First-principles data

Task: estimate the r²SCAN molecular dynamics result for the recoil ejection of F from the surface of fluorinated monoclinic HfO2(-111), with 18.3 F per nm² (kick along the outward normal to the F atom, which has 1 F-Hf bond to the surface and is outermost, 1.31 nm² cell at 0 K, one trajectory after a recoil of 7.656 eV).
Answer: greatest force pulling the F back 4.03 eV/Å, rise of the F at the greatest force 0.62 Å, angle of its flight from the normal (as the F comes clear) 13 degrees, kinetic energy of its lateral motion (as the F comes clear) 0.06 eV, kinetic energy of the slab (as the F comes clear) 0.14 eV and largest displacement in the slab (as the F comes clear) 0.24 Å

Task: estimate the r²SCAN molecular dynamics result for the recoil ejection of F from the surface of AlN(0001), with NH2 on three in four of the top Al atoms and NH3 on the rest, then modified (NH2 replaced by F: 1.0 per nm²) (PKA: F with 1 F–Al bond to the surface, depth from topmost atom: 0.80 Å, E_PKA = 9.106 eV, direction: outward normal, cell: 1.00 nm², temperature: 0 K, one trajectory).
Answer: greatest force pulling the F back 2.59 eV/Å, rise of the F at the greatest force 0.45 Å, angle of its flight from the normal (as the F comes clear) 1 degrees, kinetic energy of its lateral motion (as the F comes clear) 0.00 eV, kinetic energy of the slab (as the F comes clear) 0.47 eV and largest displacement in the slab (as the F comes clear) 0.47 Å